Simulation summary

HSE06 gives As on O's site in rhombohedral YOF (space group R-3m) a distance from the As atom to its nearest neighbour, O (charge +1) of 1.96 Å, a displacement of the As atom from the lattice site (charge +1) of 0.38 Å, a distance from the As atom to its nearest neighbour, Y (charge 0) of 2.58 Å, a displacement of the As atom from the lattice site (charge 0) of 0.44 Å, a distance from the As atom to its nearest neighbour, Y (charge -1) of 2.55 Å and a displacement of the As atom from the lattice site (charge -1) of 0.57 Å.